Computed values

| compound | space group | case | functional | density of electronic states g(E) within roughly 0.4 eV on either side of the Fermi level [states/eV per atom] |
|---|---|---|---|---|
| TiNiSi$_{2}$ | P4/mmm | $\mathrm{Pd_{Ni}}$ defect, 1 of 8 replaced | LDA | 0.526 |